F out-diffusion at the W(100) surface, F areal density 1.2 nm⁻², from the energetically preferred site 2.15–4.3 Å below the surface to that in the top 2.15 Å / BEEF-vdW on rescaled rev-vdW-DF2 geometries (remark: not checked against measurements) / overall barrier (without zero-point energy) 0.05 eV
inward diffusion of H at the Ru(10-10) surface, the most weakly bound atom of an adsorbed layer of 14.4 H atoms/nm² (10 per cell), with the others left on the surface, from its most stable site up to 2.15 Å deep to that 2.15 to 4.3 Å deep / r²SCAN+rVV10 on rescaled rev-vdW-DF2 geometries (remark: not checked against measurements) / overall barrier (without zero-point energy) 0.72 eV